{"formula": "iron nickel phosphide Fe3NiP2", "sg": "P-62m", "case": "(10-10) facet", "xc": "r2SCAN meta-GGA", "workfunction [eV]": 4.51}
{"formula": "ordered CdSn0.5Ge0.5P2", "sg": "I-4", "xc": "r²SCAN+rVV10", "volume [Å^3/atom]": 23.7}
{"formula": "YPtCu intermetallic", "sg": "Cmcm", "case": "(001) facet", "xc": "r2SCAN meta-GGA", "surface formation energy [J m⁻²]": 1.33}
{"formula": "NaSbSnTe3", "sg": "P3m1", "xc": "r²SCAN+rVV10", "net spin moment [μ_B/atom]": 0.00}